When Zn12SbAs7O24 (P1) is calculated with HSE (remark: doubtful: it includes the strain energy of another functional's geometry), the enthalpy of mixing ΔH_mix from the P21/c end members Zn3As2O6 and Zn3Sb2O6 is -0.038 meV/atom.